- CoPd₄RuSi₃ [Amm2]: MACE-MPA-0 (machine-learned potential) arithmetic mean of the Voigt and Reuss shear moduli 54.97 GPa, Young's modulus (Voigt–Reuss–Hill average) 150.7 GPa, νH 0.370, isotropic aggregate VP 5.434 km s⁻¹, aggregate shear-wave velocity VS 2.465 km s⁻¹, elastic Debye temperature θD 346.1 K
- Li2SiWO6 [R3]: r2SCAN arithmetic mean of the Voigt and Reuss shear moduli 53.28 GPa, Young's modulus (Voigt–Reuss–Hill average) 137.6 GPa, stiffness matrix element C11 303.4 GPa, stiffness matrix element C12 132.1 GPa, stiffness matrix element C13 22.14 GPa
- B1 CsH: r2SCAN+rVV10 arithmetic mean of the Voigt and Reuss shear moduli 6.85 GPa, Young's modulus (Voigt–Reuss–Hill average) 16.94 GPa, stiffness matrix element C11 28.77 GPa, stiffness matrix element C12 1.69 GPa, stiffness matrix element C44 4.18 GPa
- KLuTe2 [R-3m]: PBEsol arithmetic mean of the Voigt and Reuss shear moduli 19.51 GPa, Young's modulus (Voigt–Reuss–Hill average) 48.44 GPa, stiffness matrix element C11 61.68 GPa, stiffness matrix element C12 16.11 GPa, stiffness matrix element C13 18.81 GPa
- TiLa₂N₂Se₂ [I4/mmm]: PBEsol arithmetic mean of the Voigt and Reuss shear moduli 64.38 GPa, Young's modulus (Voigt–Reuss–Hill average) 160.6 GPa, stiffness matrix element C11 235.1 GPa, stiffness matrix element C12 122.7 GPa, stiffness matrix element C13 46.39 GPa, stiffness matrix element C33 128.5 GPa
- LaNiO6Cl [P312]: CHGNet 0.3.0 (machine-learned potential) (remark: not the ground state) arithmetic mean of the Voigt and Reuss shear moduli 36.75 GPa, Young's modulus (Voigt–Reuss–Hill average) 101.3 GPa, stiffness matrix element C11 194.5 GPa, stiffness matrix element C12 121.9 GPa, stiffness matrix element C13 106.3 GPa, stiffness matrix element C33 189.2 GPa
- Ba₂Cs₂AsSb [P4mm]: SevenNet-0 (machine-learned potential) (remark: doubtful: it relaxed to a cell whose proportions differ from the given one's by over 8%) arithmetic mean of the Voigt and Reuss shear moduli 6.93 GPa, Young's modulus (Voigt–Reuss–Hill average) 18.01 GPa, stiffness matrix element C11 22.98 GPa, stiffness matrix element C12 10.81 GPa, stiffness matrix element C13 10.33 GPa, stiffness matrix element C33 25.87 GPa
- Ga2Te5 [Cmc21]: PET-MAD-S 1.6+D3(BJ) (machine-learned potential) arithmetic mean of the Voigt and Reuss shear moduli 12.89 GPa, Young's modulus (Voigt–Reuss–Hill average) 31.78 GPa, νH 0.233
- VCsCl₆ [F4̄3m]: PBEsol arithmetic mean of the Voigt and Reuss shear moduli 1.93 GPa, Young's modulus (Voigt–Reuss–Hill average) 5.22 GPa, stiffness matrix element C11 7.49 GPa, stiffness matrix element C12 5.07 GPa, stiffness matrix element C44 2.64 GPa
- W₂NbTaSi₄C₈ [Cm]: PET-OMAD-S (machine-learned potential) arithmetic mean of the Voigt and Reuss shear moduli 70.23 GPa, Young's modulus (Voigt–Reuss–Hill average) 190.1 GPa, νH 0.353, isotropic aggregate VP 6.435 km s⁻¹, aggregate shear-wave velocity VS 3.066 km s⁻¹, elastic Debye temperature θD 450.9 K
- KCdCl2Br [P4/mmm]: r2SCAN arithmetic mean of the Voigt and Reuss shear moduli 14.16 GPa, Young's modulus (Voigt–Reuss–Hill average) 37.26 GPa, stiffness matrix element C11 64.58 GPa, stiffness matrix element C12 20.49 GPa, stiffness matrix element C13 18.64 GPa
- CsInBiH [P3m1]: PBEsol arithmetic mean of the Voigt and Reuss shear moduli 11.28 GPa, Young's modulus (Voigt–Reuss–Hill average) 28.58 GPa, stiffness matrix element C11 49.57 GPa, stiffness matrix element C12 18.22 GPa, stiffness matrix element C13 11.40 GPa, stiffness matrix element C33 21.49 GPa
- Ti₂N₂BrI [Pmm2], using the Hf₂N₂BrI cell parameters: rev-vdW-DF2 arithmetic mean of the Voigt and Reuss shear moduli 19.23 GPa, Young's modulus (Voigt–Reuss–Hill average) 42.51 GPa, νH 0.105
- ScKSSe [R3m]: SevenNet-l3i5 (machine-learned potential) arithmetic mean of the Voigt and Reuss shear moduli 26.26 GPa, Young's modulus (Voigt–Reuss–Hill average) 66.20 GPa, stiffness matrix element C11 83.28 GPa, stiffness matrix element C12 27.08 GPa, stiffness matrix element C13 27.96 GPa, stiffness matrix element C33 82.01 GPa
- Al3NiRh [P3m1]: PET-OMat-S (machine-learned potential) arithmetic mean of the Voigt and Reuss shear moduli 64.20 GPa, Young's modulus (Voigt–Reuss–Hill average) 166.6 GPa, stiffness matrix element C11 215.5 GPa, stiffness matrix element C12 103.7 GPa, stiffness matrix element C13 84.99 GPa, stiffness matrix element C33 256.9 GPa
- Sn₂AgSe₃ [Immm]: SevenNet-0 (machine-learned potential) arithmetic mean of the Voigt and Reuss shear moduli 17.35 GPa, Young's modulus (Voigt–Reuss–Hill average) 46.95 GPa, νH 0.353, isotropic aggregate VP 3.451 km s⁻¹, aggregate shear-wave velocity VS 1.645 km s⁻¹, elastic Debye temperature θD 188.1 K
- SnGa₂Al₂O₈ [C2/m]: MACE-MPA-0 (machine-learned potential) arithmetic mean of the Voigt and Reuss shear moduli 71.78 GPa, Young's modulus (Voigt–Reuss–Hill average) 186.2 GPa, νH 0.297, isotropic aggregate VP 7.151 km s⁻¹, aggregate shear-wave velocity VS 3.842 km s⁻¹, elastic Debye temperature θD 564.9 K
- AlCo₂W [Fm3̄m]: EAM (force field) arithmetic mean of the Voigt and Reuss shear moduli 40.01 GPa, Young's modulus (Voigt–Reuss–Hill average) 110.8 GPa, stiffness matrix element C11 180.8 GPa, stiffness matrix element C12 149.8 GPa, stiffness matrix element C44 73.82 GPa, νH 0.385
- TaZr₃Sb₂As₂ [P6̄m2]: SevenNet-0 (machine-learned potential) arithmetic mean of the Voigt and Reuss shear moduli 21.50 GPa, Young's modulus (Voigt–Reuss–Hill average) 60.15 GPa, stiffness matrix element C11 105.0 GPa, stiffness matrix element C12 86.64 GPa, stiffness matrix element C13 100.0 GPa, stiffness matrix element C33 141.1 GPa
- BiAg₃Ca₃P₂ [P6̄]: LDA arithmetic mean of the Voigt and Reuss shear moduli 40.66 GPa, Young's modulus (Voigt–Reuss–Hill average) 103.2 GPa, stiffness matrix element C11 127.5 GPa, stiffness matrix element C12 48.33 GPa, stiffness matrix element C13 47.79 GPa, stiffness matrix element C33 125.2 GPa
- Ga₇Ti [Fm3̄m], using the TiAl₇ cell parameters: SevenNet-l3i5 (machine-learned potential) arithmetic mean of the Voigt and Reuss shear moduli 12.15 GPa, Young's modulus (Voigt–Reuss–Hill average) 34.98 GPa, stiffness matrix element C11 113.1 GPa, stiffness matrix element C12 87.19 GPa, stiffness matrix element C44 11.64 GPa, νH 0.439
- Al₄NiPtCu₂ [Imma]: MACE-MPA-0 (machine-learned potential) arithmetic mean of the Voigt and Reuss shear moduli 34.19 GPa, Young's modulus (Voigt–Reuss–Hill average) 95.24 GPa, max. Γ phonon freq. (computed cell) 358.6 cm⁻¹, relative energy E_rel (reference: P4/mmm ordering) -1.189 meV atom⁻¹, νH 0.393, isotropic aggregate VP 5.020 km s⁻¹
- K₂H₄CoS₂O₁₀ [P1̄]: MACE-MPA-0 (machine-learned potential) arithmetic mean of the Voigt and Reuss shear moduli 12.98 GPa, Young's modulus (Voigt–Reuss–Hill average) 33.73 GPa, νH 0.299, isotropic aggregate VP 4.195 km s⁻¹, aggregate shear-wave velocity VS 2.244 km s⁻¹, elastic Debye temperature θD 322.5 K
- Au₃CuEu₂Si₄ [C222]: PET-OMat-S (machine-learned potential) arithmetic mean of the Voigt and Reuss shear moduli 45.41 GPa, Young's modulus (Voigt–Reuss–Hill average) 117.6 GPa, νH 0.295, isotropic aggregate VP 4.069 km s⁻¹, aggregate shear-wave velocity VS 2.195 km s⁻¹, elastic Debye temperature θD 274.0 K
- InMg₂Rh₃ [P4/mmm]: SevenNet-0 (machine-learned potential) arithmetic mean of the Voigt and Reuss shear moduli 47.34 GPa, Young's modulus (Voigt–Reuss–Hill average) 127.7 GPa, stiffness matrix element C11 178.1 GPa, stiffness matrix element C12 122.9 GPa, stiffness matrix element C13 120.9 GPa, stiffness matrix element C33 178.7 GPa
- CrTa₂Hf₃N₆ [P3m1]: MACE-MPA-0 (machine-learned potential) arithmetic mean of the Voigt and Reuss shear moduli 116.3 GPa, Young's modulus (Voigt–Reuss–Hill average) 307.7 GPa, stiffness matrix element C11 521.1 GPa, stiffness matrix element C12 219.6 GPa, stiffness matrix element C13 161.7 GPa, stiffness matrix element C33 478.5 GPa
- MgHg2ZnSe4 [Ama2]: MACE-MPA-0 (machine-learned potential) arithmetic mean of the Voigt and Reuss shear moduli 15.62 GPa, Young's modulus (Voigt–Reuss–Hill average) 41.81 GPa, max. Γ phonon freq. (computed cell) 264.6 cm⁻¹, relative energy E_rel (reference: I4̄2m ordering) 5.571 meV atom⁻¹, νH 0.339, isotropic aggregate VP 3.275 km s⁻¹
- Bi₂RuO₆ [C2/m]: SevenNet-0 (machine-learned potential) arithmetic mean of the Voigt and Reuss shear moduli 34.57 GPa, Young's modulus (Voigt–Reuss–Hill average) 90.65 GPa, νH 0.311, isotropic aggregate VP 3.934 km s⁻¹, aggregate shear-wave velocity VS 2.059 km s⁻¹, elastic Debye temperature θD 285.1 K
- CdNaBr₃ [R3̄]: PBEsol arithmetic mean of the Voigt and Reuss shear moduli 7.83 GPa, Young's modulus (Voigt–Reuss–Hill average) 21.23 GPa, stiffness matrix element C11 38.39 GPa, stiffness matrix element C12 22.71 GPa, stiffness matrix element C13 17.77 GPa
- Mg2Hg2STe3 [R3m]: SevenNet-l3i5 (machine-learned potential) arithmetic mean of the Voigt and Reuss shear moduli 12.46 GPa, Young's modulus (Voigt–Reuss–Hill average) 33.26 GPa, stiffness matrix element C11 54.14 GPa, stiffness matrix element C12 26.34 GPa, stiffness matrix element C13 21.30 GPa, stiffness matrix element C33 56.63 GPa
- LiAs₃O₈ [C2/m]: PBEsol arithmetic mean of the Voigt and Reuss shear moduli 31.50 GPa, Young's modulus (Voigt–Reuss–Hill average) 74.55 GPa, νH 0.183, isotropic aggregate VP 4.421 km s⁻¹, aggregate shear-wave velocity VS 2.753 km s⁻¹
- AlSc₆LaN₈ [C2/m]: PET-OMAD-S (machine-learned potential) arithmetic mean of the Voigt and Reuss shear moduli 110.2 GPa, Young's modulus (Voigt–Reuss–Hill average) 275.5 GPa, νH 0.251, isotropic aggregate VP 8.269 km s⁻¹, aggregate shear-wave velocity VS 4.771 km s⁻¹, elastic Debye temperature θD 693.8 K